Simulation summary

ZnIrRu2Si2 (P-3m1) by r2SCAN => atomic volume 12.7 Å^3/atom
ErLi5O4 (P2/c) by r2SCAN => heat of formation -2.46 eV/atom
Bi4Au2CuThLaBa (Cc), temperature: 300, bands: hse06, carriers: holes, doping: 19 by perturbation theory (r2SCAN) => optical dielectric constant (AMSET input) 29.6
BiSbS3 (R3m) by r2SCAN => net magnetization 0.00 Bohr magnetons per atom
BeThAs2 (P21/c) by r2SCAN => density ρ 7.53 g/cm3, E_hull (compound itself excluded from the hull) 112 meV per atom, cohesive energy 4.74 eV/atom
orthorhombic perovskite scandium orthoaluminate by r2SCAN => bulk modulus B0 228 GPa; vs experiment: bulk modulus 218 GPa (GdFeO3-type perovskite, isothermal, from high-pressure compression)
HgCdZn (P3m1) by r2SCAN+rVV10 => degree of current spin polarization (negative when minority-spin dominated) 0.00 %, rms Fermi velocity 14.01 10⁵ m/s, ħω_p (minimum over directions) 8.81 eV, resistivity–MFP product 9.0 10⁻¹⁶ Ω m², ρ0λ along the optimal transport axis 8.6 10⁻¹⁶ Ω m², worst-axis ρλ product 9.3 10⁻¹⁶ Ω m²
Pt2ScLuSb2 (I-42d), temperature: 300, grain: 50 by Boltzmann equation in PET-MAD, on a structure that the potential relaxed and DFT didn't => wave-like tunneling fraction of κL at room temperature from the Boltzmann transport equation with a machine learning potential 3.89 %, four-phonon scattering rate normalized to the total rate for heat-carrying phonons at room temperature (BTE with MLP force constants) 4.8 %, phonon mean free path at which the normalized cumulative κL reaches 0.5 (BTE with an MLFF, T = 300 K) 83.4 nm, κ_lat (a axis, 300 K, MLIP-BTE) 6.92 W/mK, phononic thermal conductivity κph parallel to the crystallographic b axis at room temperature from the BTE with a machine learning potential (MLP) 6.92 W/mK, κph ∥ c (300 K, BTE, ML potential) 6.83 W/mK
SnAu2CdS4 (Pmma) by r2SCAN => net magnetization 0.00 Bohr magnetons per atom
HfBa6O8 (Fm-3m), temperature: 300 by Boltzmann equation in r2SCAN => lattice thermal conductivity (κxx + κyy + κzz)/3 at room temperature (r2SCAN, BTE) 1.84 W/mK, minimum principal component of κph(300 K) from the BTE at the r²SCAN level 1.84 W/mK, ratio of maximum to minimum directional lattice thermal conductivity at room temperature from the Boltzmann transport equation with the r2SCAN functional 1.00, average frequency-normalised phonon broadening at room temperature at the r2SCAN level 5.6 %, wave-like tunneling fraction of the lattice thermal conductivity at room temperature calculated with r2SCAN 21 %
AgLi2PO4 (Pmn21) by HSE06 => net magnetization 0.00 Bohr magnetons per atom
Nb3CuO8 (P21/c) by HSE06 => computed energy gap 1.78 eV; vs experiment: band gap 1.3 eV (300 K)
Al12Ta5Ti3Hf8 (Cmm2) by r2SCAN => atomic volume 17.6 Å^3/atom
Ni2AsSe (P-6m2) by r2SCAN+rVV10 => heat of formation -0.28 eV/atom
TiOS (P213), carriers: holes by full matrix elements in PBEsol, on HSE06's bands => μh from full matrix elements 70 cm² V⁻¹ s⁻¹
Co6Mn2TiSi3 (Immm) by r2SCAN => atomic volume 11.2 Å^3/atom